Calculated properties

## (010) monoclinic TlHfS2F surface (P2_1/m, No. 11), t_film = 5.5 Å
HSE12 results
theoretical smallest direct gap: 2.259 eV

## (10-10) trigonal Ni2CuIn2 surface (P-3m1, No. 164), t_film = 10.7 Å
HSE06 hybrid DFT results
theoretical band gap: 0.00 eV

## Ga5AlP4Sb2 (Cm)
r2SCAN meta-GGA results
mean distance from Ga to its 4 nearest neighbours: 2.459 Å

## (001) orthorhombic HfPd8Al2 surface (Immm, No. 71), t_film = 18.2 Å
HSE06 hybrid DFT results
work function: 4.67 eV

## trigonal W3SnS7Se (P3m1, No. 156), neutral V_{S} (site 3 of 7), 36-atom supercell
rVV10 results
remark: doubtful: the cells may differ in a second way, such as a distortion that only some of them made, so their differences needn't come from the stated change
density of states within about 0.4 eV of the Fermi level: 0.052 states/eV per atom

## (0001) trigonal Cs2CeCl6 surface (P-3m1, No. 164), t_film = 18.0 Å
HSE06 hybrid DFT results
mean distance to the nearest neighbour: 2.859 Å
distance between the film's outermost nuclei: 15.31 Å
shortest distance between two atoms: 2.594 Å

## D022 NbAl3 (I4/mmm, No. 139), As_{Al} (site 1 of 2), 1 of 27 replaced
HSE06 hybrid DFT results
substitution energy: 1.40 eV

## tetragonal MgMnRh2 (P4/mmm, No. 123), Fe_{Mn}, 1 of 8 replaced
DFT (PBEsol) results
density of states within about 0.4 eV of the Fermi level: 0.667 states/eV per atom
spin polarisation near the Fermi level: -5.33 %
net spin moment of the cell: 0.359 μB
largest spin moment on one atom: 3.389 μB